| formula | system | theory | remark | result |
|---|---|---|---|---|
| a-Al2O3 with an OH site density of 7.2 sites/nm² | reaction C3H9OSi* + H2O → C3H10OSi + OH* at a full inhibitor layer of (dimethylamino)trimethylsilane (bound by SiMe3(NMe2) + H* → SiC3H9* + C2H7N; 2.7 per nm²), in-plane cell area 1.11 nm² | rev-vdW-DF2//r2SCAN+rVV10 | r2SCAN+rVV10 missed its lab check on layers' densities and losses; one patch of a glass that a learned potential made; other bonds change too; the slab has a lower form | reaction energy (from the separated reactants to the adsorbed products) -0.21 eV; reaction energy (from the separated reactants to the separated products) 0.58 eV; desorption energy of the gaseous product 0.79 eV |
| wurtzite Ga0.75Sc0.25N with 8.33% La on the cation sublattice | cell and ions relaxed to zero stress, single Ga32Sc12La4N48 SQS cell | r2SCAN+rVV10 | this method missed its lab check | optical permittivity perpendicular to c 6.08; optical permittivity along c 6.17 |
| WOCl(a) → WCl(a) + O(a) on the W(110) facet | - | rev-vdW-DF2 | - | W-O distance in the transition state (breaking bond) 3.13 Å; magnitude of the transition state's imaginary frequency (rigid slab) 174 cm-1; net Bader charge on the adsorbate in the transition state -1.22 e; zero-point correction to the forward barrier -0.03 eV |
| an isolated pair of neutral Li and Ta atoms | lowest electronic state found, relative to the separate atoms | scalar-relativistic LDA | not checked against measurements | interaction energy (0.125 Å apart) 9206.1 eV; interaction energy (0.15 Å apart) 6572.9 eV; interaction energy (0.2 Å apart) 3634.8 eV; interaction energy (0.25 Å apart) 2198.6 eV; interaction energy (0.3 Å apart) 1429.7 eV; interaction energy (0.35 Å apart) 975.8 eV |
| non-crystalline In-Zn oxide of metal composition In:Zn = 2:1 | Zn atom (bonded to 4 O at 1.88 to 2.03 Å), defect-free, melt-quenched sample 1 | HSE06 on r2SCAN geometries | such values missed their lab check; a learned potential made the glass | quadrupole coupling C_Q of ⁶⁷Zn 31.2 MHz |
| the aqueous cleavage of the Si-O bond of Si(NH2)3-OSiH3 (a cluster model of silicon oxynitride) by HF2⁻ | 3 further explicit waters, etchant at 1 mol/L, associative path | LC-ωPBE-D3(BJ)/SMD//B3LYP-D4 | this method missed its lab check | Gibbs energy of the reactant complex relative to the separated reactants (25 °C) 19.4 kJ/mol; Gibbs energy of the first transition state relative to the separated reactants (Si-F forms, 25 °C) 31.3 kJ/mol; Gibbs energy of the first intermediate relative to the separated reactants (adduct, 25 °C) -30.5 kJ/mol; Gibbs energy of the second transition state relative to the separated reactants (2 H transfers, 25 °C) 33.9 kJ/mol; Gibbs energy of the second intermediate relative to the separated reactants (adduct, 25 °C) 34.1 kJ/mol; Gibbs energy of the third transition state relative to the separated reactants (Si-O breaks and H transfer, 25 °C) 57.1 kJ/mol |
| Ge–Ge bond oxidation in GeH(GeH3)(OH)-GeH3 (a germanium cluster model) by H2O2 in aqueous solution | 3 extra explicit H2O, [etchant] = 1 M, multistep oxidation pathway | ωB97M-V/C-PCM//B3LYP-D4 | this method missed its lab check; ωB97M-V's barriers for Ge and SiGe are far above those from measured etch rates | Gibbs energy barrier at 25 °C (largest rise from the reactants or any minimum reached first) 153.0 kJ/mol; log10 of the Eyring rate per bond in s⁻¹ (25 °C, 1 mol/L of etchant) -14.0 |
| 4-atom Ru cluster on TiN(111) terminated by a complete O layer at the positions of the next N layer | adsorption only, no surface reaction | DFT (PBEsol) | the same calculation in r2SCAN+rVV10 missed its lab check; its magnetic state differs between methods; an idealized termination | energy of the heaped or upright form less the flat-lying form 0.81 eV |
| otherwise clean pseudomorphic Si0.5Ge0.5(001)-2×1 on Si (−2.0% in-plane strain) | reaction SiH2Cl* → SiH2* + Cl* (decomposition of an adsorbed fragment; the group's Cl moves to a surface Si atom that is three or more bonds from its site, and its Si atom bonds to a surface Ge atom that is two bonds from its site) at the two atoms of one dimer (Si-SiH2Cl and Si-Cl), in-plane supercell area 2.36 nm² | r2SCAN+rVV10 | one random arrangement of the alloy; the reference surface relaxed to a lower form | zero-point correction to the activation barrier -0.02 eV |
| amorphous In-Ga-Zn oxide (In:Ga:Zn = 5:1:3) | O atom (bonded to 2 In and 1 Ga; 3.45 Å from the defect) at interstitial H (charge +1; as a hydroxyl; nearest metals Zn at 2.4 Å, In at 2.5 Å, In at 2.8 Å, In at 3.0 Å and In at 3.1 Å) | HSE06 on r2SCAN geometries | such values missed their lab check; a learned potential made the glass | quadrupole coupling C_Q of ¹⁷O 6.00 MHz |
| (0001) surface of β-Si3N4 with NH2 and NH coverages of 6.0 and 6.0 nm⁻² | surface N atom (bonded to Si, and to Mo of the adsorbate; accepting an H bond from N; level with the adsorbate-free surface's top heavy atom) beside the adsorbed product of the step N-MoF5* + NH3 → N-MoF4(NH2)* + HF (earlier: MoF6 binds at N-H and loses F as HF), areal coverage of 0.67 per square nanometer | HSE06 ΔSCF on r2SCAN+rVV10 geometries | its lab check passed, but had no case like this; the product may have lower forms; less sure, as electrons probably drifted into a level that the hole pulls down | core-level N 1s binding energy (from the vacuum level of the adsorbate-free surface, calibrated to one measured line) 401.00 eV; core-level N 1s binding-energy shift (relative to the substrate's own line) 0.57 eV |
| MoCp(CO)(NO) adsorbed on Mo(321) | - | rev-vdW-DF2 | some starts fell apart, so it may be short-lived | net Bader charge on the adsorbate -2.28 e; work function change on adsorption (one adsorbate per 1.67 nm²) -0.25 eV; highest harmonic wavenumber of the adsorbate 3159 cm-1 |
| near-interface Si dangling bond backed by three C, Al2O3 on 4H-SiC(0001) | 0.8 Å into the 4H-SiC from interface 1, the Si face, (0001), of 4H-SiC against Al2O3, total charge 0, reaction: Si• + H2 → Si-H + H | HSE06 hybrid DFT | one path at one site in one model; this method missed its lab check | forward barrier 0.56 eV; reverse barrier 0.08 eV; reaction energy (final less initial state) 0.47 eV |
| cesium–thallium neutral-atom pair in isolation | pair energy minus the sum of the isolated-atom energies, lowest state found | scalar-relativistic ωB97M-V | not checked against measurements | interaction energy (0.9 Å apart) 603.0 eV; interaction energy (1 Å apart) 384.0 eV; interaction energy (1.1 Å apart) 248.4 eV |
| (110) face of germanium capped with hydrogen atoms | reaction SiH2Cl2(g) + H* → SiHCl2* + H2(g) (exchange with a surface group; the two bonds swap partners) at a surface Ge atom, in-plane supercell area 1.36 nm² | ωB97M-V//r2SCAN+rVV10 | not checked against measurements | activation barrier (from the adsorbed state) 2.51 eV; transition-state energy (relative to the separated reactants) 2.23 eV; reverse barrier (from the adsorbed products) 2.61 eV; overall barrier (largest rise from any state to a later one, desorption included) 2.51 eV |
| dissociative electron attachment to gas-phase WSCl yielding WS⁻ + Cl | - | CCSD(T)//ωB97X-D3(BJ) | not checked against measurements; includes a large, rough spin-orbit shift; a ground state's spin is unsure | thermochemical threshold energy at 0 K 3.05 eV |